DFT results

At the r²SCAN level, a neutral missing silicon atom (site 5 of 7) in Ti3WGeSi7 (space group No. 3) (36-atom cell) shows a D(E) averaged from about 0.4 eV below to about 0.4 eV above EF of 0.353 states/eV per atom. According to r²SCAN, an antimony dopant on an iron site in L12 FePd3 (11.1% Sb) has a D(E) averaged from about 0.4 eV below to about 0.4 eV above EF of 0.706 states/eV per atom, a DOS spin polarization near EF of -45.10 %, a net spin magnetic moment per cell of 35.5 μB and a largest local magnetic moment (spin contribution) of 3.595 μB. At the r²SCAN level, Sr substituting for Eu in EuPt4In (space group F-43m) (1 in 4) shows a D(E) averaged from about 0.4 eV below to about 0.4 eV above EF of 1.139 states/eV per atom, a DOS spin polarization near EF of 68.31 %, a net spin magnetic moment per cell of 19.95 μB and a largest local magnetic moment (spin contribution) of 6.371 μB. At the PBEsol+SOC level, a gallium dopant on an iron site (next to 8 Fe) in Fe3Al (space group No. 225) (16.7% Ga) (remark: doubtful: the cells may differ in a second way, such as a distortion that only some of them made, so their differences needn't come from the stated change) shows a D(E) averaged from about 0.4 eV below to about 0.4 eV above EF of 1.032 states/eV per atom, a net spin magnetic moment per cell of 9.741 μB and a largest local magnetic moment (spin contribution) of 2.505 μB. According to GGA-PBEsol, S substituting for Te in Zr6CuTe2 (space group P31m) (1 in 12) has a D(E) averaged from about 0.4 eV below to about 0.4 eV above EF of 0.709 states/eV per atom. At the optB86b-vdW level, Cr3WMo2C6 (space group No. 156) shows a D(E) averaged from about 0.4 eV below to about 0.4 eV above EF of 0.315 states/eV per atom. According to r²SCAN, a neutral missing copper atom in MgCuO2 (space group No. 67) (32-atom cell) has a D(E) averaged from about 0.4 eV below to about 0.4 eV above EF of 0.311 states/eV per atom. At the r²SCAN level, a neutral Pt vacancy (site 2 of 2) in Fe2Pt3 (space group Fdd2) (30-atom cell) shows a D(E) averaged from about 0.4 eV below to about 0.4 eV above EF of 0.642 states/eV per atom, a DOS spin polarization near EF of -50.54 %, a net spin magnetic moment per cell of 45.88 μB and a largest local magnetic moment (spin contribution) of 3.427 μB. At the r²SCAN level, ScPtNiSn (space group No. 216) shows a D(E) averaged from about 0.4 eV below to about 0.4 eV above EF of 0.567 states/eV per atom. According to SG4, Zr4IrGa (space group No. 97) has a D(E) averaged from about 0.4 eV below to about 0.4 eV above EF of 1.111 states/eV per atom. At the BEEF-vdW level, neutral interstitial silver in AuAg12Sn6 (space group No. 148) (38-atom cell) shows a D(E) averaged from about 0.4 eV below to about 0.4 eV above EF of 0.297 states/eV per atom. According to rev-vdW-DF2, a neutral Se interstitial in Y4TeSe2 (space group R-3m) (28-atom cell) has a D(E) averaged from about 0.4 eV below to about 0.4 eV above EF of 0.501 states/eV per atom.